SrTa3O4 [P21/m] by DFT (r2SCAN) => formation enthalpy -2.5 eV per atom
CaMg6V5O12 [Cm] by r2SCAN+U => mean atomic volume 10 A^3/atom
orthorhombic SiNCl [Pca21, No. 29] by hybrid DFT (HSE06) => theoretical band-gap energy 7.0 eV
Sn2IrO6 [Cmmm] by r2SCAN+rVV10 => ρ 8.41 g/cm3, energy relative to competing phases 50 meV/atom, cohesion energy 5.09 eV per atom, total DOS at the Fermi energy 0.13 per eV per atom
tetragonal BaCrS2(001) surface [P4/nmm, No. 129] by DFT (r2SCAN) => specific surface energy 0.4 J/m2
rhombohedral Cs7Pb7O9(BO3) [R3, No. 146] by r2SCAN+rVV10 => modulus of rigidity 9 GPa, elastic modulus 23 GPa
ScAlNb2N4 [P-3m1] by DFT (r2SCAN) => modulus of rigidity 215 GPa, elastic modulus 518 GPa
orthorhombic TaW2N5 [Pca21, No. 29] by DFT (r2SCAN) => ρ 12.13 g/cm3, energy relative to competing phases 30 meV/atom
Si2CO2 [Cmc21] by r2SCAN+rVV10 => total magnetic moment per atom 0.0 μB/atom
Ca2PdSnO6 [P21/m] by DFT (r2SCAN) => ρ 5.65 g/cm3, cohesion energy 4.90 eV per atom
SnGe7P16 [Pm] by G₀W₀@r2SCAN => minimum direct G0W0 band gap (r2SCAN starting point) 1.82 eV, r2SCAN-based G0W0 direct–fundamental gap difference 0.00 eV
Ag2TaSbO6 [Pbca] by r2SCAN+rVV10 => formation enthalpy -1.7 eV per atom